First-principles data

Compound; Space group; Method; Result
LaSc2Mg3; P4/mmm; r²SCAN; "d_NN(Sc–Mg) 3.09 Å; d_NN(La–Mg) 3.50 Å"
Zr5Mn4Fe; P4/mmm; r²SCAN; formation enthalpy -0.01 eV atom⁻¹
TiVNi6; P-6m2; r²SCAN; magnetic moment 0.12 Bohr magnetons per atom
YAm4O9; Imm2; r²SCAN; magnetic moment 1.50 Bohr magnetons per atom